First-principles data

1. glassy Al$_{0.31}$P$_{0.25}$Si$_{0.25}$B$_{0.19}$O$_x$: r²SCAN (remark: a learned potential made the glass) static dielectric constant 4.38
2. glassy As$_{0.3}$Te$_{0.26}$Sb$_{0.24}$Se$_{0.2}$: r²SCAN (remark: a learned potential made the glass) static dielectric constant 28.1
3. amorphous Zn68Ga24Ge8 oxide: r2SCAN+rVV10 (remark: a learned potential made the glass) density 5.233 g/cm³, elastic modulus 90.7 GPa, ⟨CN_cation⟩ 4.28, mean bond distance 1.944 Å, formation energy -1.69 eV atom⁻¹
4. glassy Ge$_{0.48}$Te$_{0.39}$As$_{0.13}$: r2SCAN+rVV10 (remark: a learned potential made the glass) density 5.424 g/cm³, elastic modulus 32.9 GPa, average coordination number 3.11, mean bond distance 2.619 Å, formation energy 0.0823 eV atom⁻¹
5. glassy Si$_{0.51}$Al$_{0.49}$O$_x$: r2SCAN with HSE06's shift (remark: a learned potential made the glass) computed optical band gap (Tauc) 6.22 eV, refractive index (633 nm) 1.551
6. glassy silicon boron oxynitride (Si$_{0.62}$B$_{0.38}$O$_{0.868}$N$_{0.628}$): r2SCAN+rVV10 (remark: a learned potential made the glass) density 2.255 g/cm³, elastic modulus 93.1 GPa, ⟨CN_cation⟩ 3.56, mean bond distance 1.595 Å, formation energy -1.94 eV atom⁻¹
7. glassy Se$_{0.79}$Ag$_{0.15}$As$_{0.06}$: r2SCAN+rVV10 (remark: a learned potential made the glass) density 5.148 g/cm³, elastic modulus 20.8 GPa, average coordination number 2.86, mean bond distance 2.529 Å, formation energy 0.0568 eV atom⁻¹
8. glassy hafnium yttrium oxynitride (Hf$_{0.66}$Y$_{0.34}$O$_{1.114}$N$_{0.477}$): r2SCAN with HSE06's shift (remark: a learned potential made the glass) computed optical band gap (Tauc) 3.72 eV, refractive index (633 nm) 2.271